Calculations on a (1 0 0)-oriented RhIrLaSb2 surface (space group P4/nmm, No. 129) (4.6 Å slab) with HSE yield an E_vac − EF of 3.71 eV. Calculations on a (0 1 0)-oriented Sc2YLaO6 surface (space group Pmn2_1, No. 31) (11.5 Å slab) with GGA-PBEsol yield an EA of 1.97 eV. With HSE, we obtain for a (1 1 0)-oriented Al2RhRu2Nb surface (space group P4mm, No. 99) (6.5 Å slab) a density of states N(E) averaged over approximately EF ± 0.2 eV of 0.481 states/eV per atom. With AM05, we obtain for a neutral Pd-site vacancy (V_Pd) in In3Pd2Sc3 (space group P-62m, No. 189) (24-atom cell, chemical potentials of the pure elements) (remark: doubtful: it includes the strain energy of another functional's geometry) a formation energy E_f of 2.12 eV. Calculations on NiIn2Co5 (space group Cm, No. 8) with SOGGA yield a density of states N(E) averaged over approximately EF ± 0.4 eV of 1.148 states/eV per atom, a spin polarization P close to the Fermi level of -62.16 % and a highest spin moment of any atom of 1.825 μB. Calculations on ordered CaCuP0.5As0.5 (space group P-6m2, No. 187) with HSE yield a calculated band-gap energy of 0.44 eV. With HSE, we obtain for neutral interstitial C (C_i) in Bi3Yb4 (space group I-43d, No. 220) (ytterbium-rich, 28 atoms/cell) (remark: doubtful: it includes the strain energy of another functional's geometry) a formation energy E_f of 3.98 eV. Calculations on Ti2GaC (space group R-3m) with PET-MAD-S 1.6 (machine-learned potential) yield an E_form of -0.87 eV per atom. With r2SCAN+rVV10, we obtain for Bi substituting for Te in Ge4S2SeTe (space group Cc) (1 in 4) a calculated maximum bandgap in the neighbourhood of the Fermi energy of 0.321 eV and a calculated gap between the highest occupied and lowest unoccupied levels of 0.000 eV. Calculations on S on the Cl site (S_Cl) (6-fold site) in ScCs2Cl5 (space group P4/mmm, No. 123) (substituted fraction x = 1/20) with r²SCAN yield a unit-cell edge length a of 7.509 angstrom, a lattice constant c of 5.048 angstrom, an average nearest-neighbor distance at the 2-coordinate dopant site of 2.510 angstrom and a relative change in volume per atom of 0.318 %. Calculations on Sc4GeO8 (space group C2/m, No. 12) with r²SCAN (remark: doubtful) yield a hole eff. mass (directional harmonic avg.) of 6.700 mₑ. Calculations on Sb on the Ge site (Sb_Ge) (site 2 of 5) in Sn2Ge5 (space group P-1, No. 2) (substituted fraction x = 1/20) with GGA-PBEsol yield a density of states N(E) averaged over approximately EF ± 0.4 eV of 0.180 states/eV per atom. Calculations on the (10-10) surface of Ti3Co2Al3 (space group P-62m) (17.4 Å film) with HSE yield a density of states N(E) averaged over approximately EF ± 0.2 eV of 0.436 states/eV per atom. With GGA-PBEsol, we obtain for Ga4Au4Ca2LaSr (space group C2/m, No. 12) a D_calc of 8.624 g/cm^3, a mean nearest-neighbour distance of 2.806 angstrom, a unit-cell edge length a of 16.73 angstrom, a lattice parameter b of 4.542 angstrom, a lattice constant c of 7.886 angstrom and an angle between the a and c axes of the conventional cell of 118.1 degrees. With r²SCAN, we obtain for a (0 0 1)-oriented BiZr surface (space group P4/nmm, No. 129) (6.3 Å slab) a mean nearest-neighbour distance of 3.044 angstrom, a film thickness (nucleus to nucleus) of 4.178 angstrom and a closest atom–atom distance of 3.044 angstrom. With PBEsol+DMFT, we obtain for a (0001)-oriented slab of Fe6MgGe4 (slab thickness of about 13 Å, indexed in the ordered cell, Ge atoms nearest the surface replaced with Si) a maximum long-time d-shell magnetic moment in the paramagnetic phase of 1.607 μB, a largest instantaneous d-electron local moment of 2.248 μB and a quasiparticle mass renormalization of 3.420.